First-principles data

Calculations on a W-for-Mo substitution in MoCu2Al6 [#164] (site fraction 1/4) with DFT-LDA yield an average DOS within approximately ±0.4 eV of the Fermi level of 0.431 states/eV per atom.
With r2SCAN meta-GGA, we obtain for a neutral H interstitial in WRuIr2O8 [#35] (cell size N_atoms = 24) an average DOS within approximately ±0.4 eV of the Fermi level of 0.404 states/eV per atom.
With HSE06 hybrid DFT, we obtain for Ti3MoRuCo [P4mm] an average DOS within approximately ±0.4 eV of the Fermi level of 0.506 states/eV per atom.
With SG4, we obtain for a Hf-for-Ti substitution (next to 8 Ti, 2 W and 4 Zn) in Ti5WZn2 [#139] (site fraction 1/20) an average DOS within approximately ±0.4 eV of the Fermi level of 1.293 states/eV per atom.
With DFT-LDA, we obtain for CoIrPt2Si2 [P-4m2] an average DOS within approximately ±0.4 eV of the Fermi level of 0.729 states/eV per atom.
Calculations on a Bi-for-S substitution in 2H-NbS2 (site fraction 1/16) with r²SCAN+rVV10 (remark: doubtful: the cells may differ in a second way, such as a distortion that only some of them made, so their differences needn't come from the stated change) yield an average DOS within approximately ±0.4 eV of the Fermi level of 0.602 states/eV per atom.
With DFT (PBEsol), we obtain for Y2Sc4Ge3O2 [#139] an average DOS within approximately ±0.4 eV of the Fermi level of 0.506 states/eV per atom, a polycrystalline shear modulus in the Voigt-Reuss-Hill approximation of 67.09 GPa, an aggregate Young's modulus Y (VRH) of 165.4 GPa, a C11 of 201.0 GPa, a C12 of 84.00 GPa and a C13 of 43.61 GPa.
Calculations on Sn substituting for Zn (next to 8 Mg and 4 Zn) in Mg5Zn3 [C2/m] (1 in 12) with HSE06 hybrid DFT yield an average DOS within approximately ±0.4 eV of the Fermi level of 0.311 states/eV per atom.
With r²SCAN+SOC, we obtain for a Pd-for-Ru substitution (8-fold site) in WRu5Si4 [#123] (10% Pd-doped) an average DOS within approximately ±0.4 eV of the Fermi level of 0.331 states/eV per atom.
Calculations on CoPdGe4 [R-3m] with HSE06 hybrid DFT yield an average DOS within approximately ±0.4 eV of the Fermi level of 0.252 states/eV per atom.
Calculations on Si substituting for Ge (10-fold site) in ZrTi6Ge4 [C2/m] (1 in 12) with DFT-LDA yield an average DOS within approximately ±0.4 eV of the Fermi level of 0.982 states/eV per atom.
With WC, we obtain for a nanosheet of NbPtS2Te2 an average DOS within approximately ±0.4 eV of the Fermi level of 0.503 states/eV per atom.
Calculations on Pd substituting for Rh in BaRhB [P4/nmm] (1 in 8) with r2SCAN meta-GGA yield an average DOS within approximately ±0.4 eV of the Fermi level of 0.580 states/eV per atom.
Calculations on a neutral Fe interstitial in LaFeSi3 [I4mm] (25-atom cell) with r2SCAN meta-GGA (remark: doubtful: the average over energy may be far from the value at the Fermi level itself, and can even change the other way) yield an average DOS within approximately ±0.4 eV of the Fermi level of 0.465 states/eV per atom.
With DFT (PBEsol), we obtain for Ni substituting for Al in FeAlSi [I4mm] (1 in 9) an average DOS within approximately ±0.4 eV of the Fermi level of 0.257 states/eV per atom, a spin polarisation in the vicinity of the Fermi level of 29.79 %, a total magnetic moment per cell of 5.998 Bohr magnetons and a largest atomic spin magnetic moment of 0.871 Bohr magnetons.
Calculations on a neutral missing Au atom in NbAu2 [#139] (cell size N_atoms = 27) with OFR2 yield an average DOS within approximately ±0.4 eV of the Fermi level of 0.734 states/eV per atom.
Calculations on Au3SnBiSb [Cmcm] with HSE06 hybrid DFT yield an average DOS within approximately ±0.4 eV of the Fermi level of 0.347 states/eV per atom.
Calculations on a Ta-for-Zr substitution in Zr2Fe2In [#127] (site fraction 1/12) with r²SCAN+rVV10 yield an average DOS within approximately ±0.4 eV of the Fermi level of 0.700 states/eV per atom, a spin polarisation in the vicinity of the Fermi level of -8.70 %, a total magnetic moment per cell of 20.35 Bohr magnetons and a largest atomic spin magnetic moment of 2.330 Bohr magnetons.
With r2SCAN meta-GGA, we obtain for a vanadium-for-Ti substitution in Ti2Rh4Ni2B [#139] (site fraction 1/8) an average DOS within approximately ±0.4 eV of the Fermi level of 0.557 states/eV per atom.
Calculations on CrFePt6 [#123] with r2SCAN meta-GGA yield an average DOS within approximately ±0.4 eV of the Fermi level of 0.929 states/eV per atom, a spin polarisation in the vicinity of the Fermi level of 29.54 % and a largest atomic spin magnetic moment of 3.543 Bohr magnetons.
With DFT (PBEsol), we obtain for a Zn-for-As substitution in La2Pt3As [#69] (site fraction 1/6) an average DOS within approximately ±0.4 eV of the Fermi level of 0.532 states/eV per atom.
Calculations on a Cd-for-Mg substitution in CaMgAg4 [#216] (site fraction 1/4) with DFT (PBEsol) yield an average DOS within approximately ±0.4 eV of the Fermi level of 0.477 states/eV per atom.
With optPBE-vdW, we obtain for Ta substituting for Sc in Sc2Rh5B2Ge [P4/mbm] (1 in 8) an average DOS within approximately ±0.4 eV of the Fermi level of 0.326 states/eV per atom.
Calculations on Ti4Ru2Fe4Ir2Zn3Ga [#42] with r2SCAN meta-GGA (remark: doubtful) yield an average DOS within approximately ±0.4 eV of the Fermi level of 0.674 states/eV per atom, a spin polarisation in the vicinity of the Fermi level of -57.95 % and a largest atomic spin magnetic moment of 2.396 Bohr magnetons.
Calculations on TaMo10 [#12] with DFT (PBEsol) yield an average DOS within approximately ±0.4 eV of the Fermi level of 0.591 states/eV per atom.
With AM05, we obtain for RuNiCu2Al4 [#38] an average DOS within approximately ±0.4 eV of the Fermi level of 0.318 states/eV per atom.
With DFT-LDA, we obtain for Co2ZrSi2 [#139] an average DOS within approximately ±0.4 eV of the Fermi level of 0.592 states/eV per atom.
Calculations on Ag2TeS [Cmc21] with MVS yield an average DOS within approximately ±0.4 eV of the Fermi level of 0.068 states/eV per atom.
Calculations on W substituting for Mo in A15 Mo3Ge [Pm-3n] (4.17% W) with r²SCAN-L yield an average DOS within approximately ±0.4 eV of the Fermi level of 0.510 states/eV per atom.
With HSE06 hybrid DFT, we obtain for a neutral Au self-interstitial in ZrAuGe2 [#12] (cell size N_atoms = 32) an average DOS within approximately ±0.4 eV of the Fermi level of 0.318 states/eV per atom.
With M06-SX, we obtain for a neutral Hf vacancy (site 2 of 2) in Hf3Rh2CuGaAl2 [Cm] (27-atom cell) an average DOS within approximately ±0.4 eV of the Fermi level of 0.301 states/eV per atom.
With vdW-DF2, we obtain for Ag8Sn [#139] (remark: doubtful) an average DOS within approximately ±0.4 eV of the Fermi level of 0.287 states/eV per atom.